DFT results

compound; symmetry; case; theory; remark; result
an isolated pair of neutral Ne and Cu atoms; -; lowest electronic state found, relative to the separate atoms; scalar-relativistic r2SCAN; not checked against measurements; "E_int at R = 0.45 Å 771.9 eV; E_int at R = 0.5 Å 559.6 eV; E_int at R = 0.6 Å 314.6 eV; E_int at R = 0.7 Å 189.1 eV; E_int at R = 0.8 Å 117.2 eV; E_int at R = 0.9 Å 71.88 eV"
beta-tungsten monoboride; Cmcm; -; r2SCAN meta-GGA; not checked against measurements; "fraction of the Fermi surface area on open sheets 93 %; contribution of closed electron sheets to the total Fermi surface area 7 %"
F-loss channel forming CHFBr⁻ in DEA to gaseous CHF2Br; -; -; B2GP-PLYP-D3(BJ)//ωB97X-D3(BJ); not checked against measurements; thermodynamic energy threshold E_thr at 0 K 3.65 eV
intermediate of the gas-phase ligand exchange WH2Cp2 + AlH3 → WH3Cp + AlH2Cp; -; singlet, with both the old and the new bonds; PBE0-D3(BJ)//ωB97X-D3(BJ); "not checked against measurements; strong spin-orbit coupling is left out"; H − H(separated reactants) at 298 K -22.7 kJ/mol
In-Ga-Zn oxide (amorphous, 10:1:1 metal atomic ratio); -; "O atom (bonded to 3 In and 1 Zn; 2.98 Å from the defect) at interstitial H (charge -1; as H on metal; nearest metals Zn at 1.8 Å, In at 2.0 Å, In at 2.1 Å, Zn at 3.2 Å and In at 3.3 Å)"; r2SCAN meta-GGA; "such values missed their lab check; a learned potential made the glass; usually not the lowest form at this charge; the sign means little, as η is near 1"; "NQCC C_Q for ¹⁷O -2.24 MHz; η (EFG) 0.97"
low quartz (silica); -; defect pair of a substitutional C impurity at the O site and a substitutional Al impurity at the Si site, charge +1, atom: O with 1 C at 1.29 Å and 1 Si at 1.74 Å, 1.3 Å from the defect; r2SCAN ΔSCF; such values missed their lab check; "O 1s core-level shift (CLS) referenced to the ideal bulk crystal 2.71 eV; initial-state term of ΔEB(O 1s) (defective minus perfect crystal) 3.38 eV; final-state term of the O 1s CLS (referenced to the defect-free bulk) -0.67 eV"
BH2OC(CH3)(CHC(CH3)(O)) on Cu(111); -; -; optB88-vdW//rev-vdW-DF2; the same calculation in rev-vdW-DF2 missed its lab check; "binding energy to the surface (negative if bound) -0.20 eV; E_form using BH3, H2O, CH4 and H2 gases as references 3.28 eV"
asymmetric 14.6° tilt grain boundary about [0001], (5 -9 4 0)/(1 -3 2 0) in hcp Ru; -; -; DFT (PBEsol); not checked against measurements; GB energy 1.84 J/m^2
decomposition of adsorbed CHNH2 to adsorbed CHNH and adsorbed H on the nitrogen-terminated (10-11) face of ε-TaN; -; -; RPBE//rev-vdW-DF2; not checked against measurements; reaction energy at infinite separation of the adsorbed species -1.13 eV
zinc-blende gallium arsenide; F-43m; Fe interstitial, charge +1, 3 unpaired electrons, no free-carrier scattering, 1e20 defects/cm³; r2SCAN + T-matrix and Boltzmann transport; "this method missed its lab check on dopants that give free carriers; the defect's scattering is probably a little low; leaves out scattering by the defect's spin or reorientation"; "mean inverse phonon lifetime at 0.5 THz from defect-induced force-constant changes alone 0.054 ns⁻¹; mean inverse phonon lifetime at 1 THz from defect-induced force-constant changes alone 1.6 ns⁻¹; mean inverse phonon lifetime at 1.5 THz from defect-induced force-constant changes alone 50 ns⁻¹; mean inverse phonon lifetime at 2 THz from defect-induced force-constant changes alone 53 ns⁻¹; mean inverse phonon lifetime at 3 THz from defect-induced force-constant changes alone 30 ns⁻¹; mean inverse phonon lifetime at 4 THz from defect-induced force-constant changes alone 22 ns⁻¹"
yttrium-doped AlN, hexagonal BN-like polymorph with planarity enforced, 33.3% cation-site doping; -; stress-free, one quasi-random Al32Y16N48 cell; r2SCAN meta-GGA; not checked against measurements; total energy difference with respect to the wurtzite phase 214.2 meV per formula unit
Ru in place of one Mo atom 5.0 Å below the Si-terminated tetragonal MoSi2(112) surface; -; -; rev-vdW-DF2; this method missed its lab check on pure metals; substitution energy of Ru for Mo relative to bulk Ru and bulk Mo 0.07 eV
amorphous Si2N2O; -; reaction Si-O + HF → Si-F + H-O of one molecule with one Si-O bond, at one 1.63 Å bond picked for a low transition state, with the attacked Si bonded to 3 O and 1 N, and the leaving O to 2 Si at an angle of 120° to the bond; rev-vdW-DF2 on r2SCAN+rVV10 geometries; "barely checked against measurements; a learned potential made the glass; probably about 0.2 eV too low, to judge by coupled cluster on molecules; the attacked bond doesn't fully break"; "ETS (vs. free gas + empty glass) 0.09 eV; barrier to reaction from the molecule's energetically most favourable state beside the bond 0.61 eV"
cyclo-CH2CH2CH2CHCH adsorbed on Mo(110); -; -; detailed balance with unit sticking on RPBE//rev-vdW-DF2; the same calculation in rev-vdW-DF2 missed its lab check on binding energies; "lg(k_des/s⁻¹) at T = 200 °C 11.8; lg(k_des/s⁻¹) at T = 300 °C 12.8; lg(k_des/s⁻¹) at T = 400 °C 13.6"
amorphous In2O3; -; "In atom (neighbours O at 2.06, 2.10, 2.17, 2.20 and 2.44 Å; nearest metal In at 3.29 Å; 1.91 Å from the defect) at an O vacancy (charge +1; the missing O was bonded to 4 In; nearest metals In at 1.9 Å, In at 2.2 Å, In at 2.3 Å, In at 2.6 Å and In at 3.6 Å)"; r2SCAN meta-GGA; "not checked against measurements; a learned potential made the glass; it may ionize in a larger cell; this method's Ga and In couplings were 30 to 70% too small in two measured radicals; the isotropic part lacks core polarization; this form is never the stable one in HSE06"; "¹¹⁵In isotropic hyperfine coupling constant 775 MHz; A_min(¹¹⁵In) (hyperfine principal value of smallest magnitude) 751 MHz; principal value of A(¹¹⁵In) with the second-largest magnitude 752 MHz; ¹¹⁵In hyperfine interaction along the principal axis of strongest coupling 823 MHz"
hydroxylated monoclinic HfO2(-111), with 2.3 terminal OH and 2.3 bridging OH per nm²; -; "surface Hf atom (bonded to 6 O, and to O of the adsorbate; 1.6 Å below the adsorbate-free surface's top heavy atom; one of 2 alike) beside intact adsorbed SiPh(OMe)3, coverage 0.76 per nm²"; HSE06 ΔSCF on r2SCAN+rVV10 geometries; "its lab check passed, but had no case like this; its calibration, in a metal, may not carry over; less sure for a transition metal in a compound"; Hf 4f7/2 XPS peak position on a binding-energy scale zeroed at the adsorbate-free surface's vacuum level and calibrated with one measured line 21.48 eV
zinc-blende indium phosphide; -; substitutional Re impurity at the In site, neutral; PBEsol (partly with r2SCAN force constants) + T-matrix and Boltzmann transport; "the same calculation in r2SCAN missed its lab check; from a small supercell, whose images affect the defect strongly"; "κL at 300 K with 1 × 10¹⁷ defects/cm³ 51.0 W m⁻¹ K⁻¹; phonon thermal conductivity at 300 K and a defect density of 1 × 10¹⁸ cm⁻³ 50.3 W m⁻¹ K⁻¹; κph (T = 300 K, n_def = 1 × 10¹⁹ cm⁻³) 44.6 W m⁻¹ K⁻¹; phonon thermal conductivity at 300 K and a defect density of 1 × 10²⁰ cm⁻³ 27.1 W m⁻¹ K⁻¹; κph (T = 300 K, n_def = 1 × 10²¹ cm⁻³) 13.1 W m⁻¹ K⁻¹"
ZnInGaO4; R3m; B on Ga's site, ordered model, neutral, 1e20 defects/cm³; r2SCAN + T-matrix and Boltzmann transport; "this method missed its lab check; the real, disordered material conducts heat much less well"; "lattice thermal conductivity perpendicular to the c axis at 300 K 22.0 W m⁻¹ K⁻¹; phonon thermal conductivity parallel to the c-axis at T = 300 K 17.8 W m⁻¹ K⁻¹"
outward diffusion of H at the ferromagnetic Co(0001) surface; -; 2.1 H atoms/nm², from its most stable site 2.15 to 4.3 Å deep to that up to 2.15 Å deep; BEEF-vdW on rescaled rev-vdW-DF2 geometries; -; overall ΔE‡ (no ZPE correction) 0.63 eV
one S atom on unsupported monolayer graphene containing a six-atom ring vacancy with substitutional O at its 6 edge sites; -; -; RPBE-D3(0) on r2SCAN+rVV10 geometries; "r2SCAN+rVV10 missed the one such barrier measured; partly strain, at r2SCAN+rVV10's lattice constant"; ETS for permeation (relative to the free atom) 0.24 eV
silicon-I; -; defect pair of Zn on a lattice site and C on a lattice site, charge -1, spin 1/2, about Cs symmetry, nucleus: C with 3 Si at 1.93 to 1.94 Å and 1 Zn at 2.12 Å, part of the defect, 3.99 Å from the atom with the most spin; DD-PBE0 on HSE06 geometries; -; "isotropic ¹³C hyperfine coupling constant -2.35 MHz; axial component b of the carbon-13 hyperfine tensor (A∥ = a + 2b) 1.17 MHz; ∫(ρ↑ − ρ↓) dV over the atom's Voronoi cell 0.008 electrons"
MoF3Cl2 + Cl⁻ channel of DEA to gaseous MoF3Cl3; -; -; r2SCAN-D4//ωB97X-D3(BJ); not checked against measurements; thermodynamic energy threshold E_thr at 0 K -1.49 eV
monoclinic zirconia; -; substitutional In impurity at the Zr site, charge -1, no free-carrier scattering, 1e20 defects/cm³; PBEsol (partly with r2SCAN force constants) + T-matrix and Boltzmann transport; "the same calculation in r2SCAN missed its lab check on dopants that give free carriers; the defect's scattering is probably a little low; the host's anharmonic force constants fit less well than usual"; "mean inverse phonon lifetime at 1.5 THz from defect-induced force-constant changes alone 0.81 ns⁻¹; mean inverse phonon lifetime at 2 THz from defect-induced force-constant changes alone 2.6 ns⁻¹; mean inverse phonon lifetime at 3 THz from defect-induced force-constant changes alone 17 ns⁻¹; mean inverse phonon lifetime at 4 THz from defect-induced force-constant changes alone 29 ns⁻¹; mean inverse phonon lifetime at 6 THz from defect-induced force-constant changes alone 30 ns⁻¹; mean inverse phonon lifetime at 8 THz from defect-induced force-constant changes alone 47 ns⁻¹"
gas-phase dissociative electron attachment e⁻ + Rh(EtCp)(C2H4)2 → Rh(C2H4)2⁻ + EtCp; -; -; B2GP-PLYP-D3(BJ)//ωB97X-D3(BJ); not checked against measurements; thermodynamic energy threshold E_thr at 0 K 2.56 eV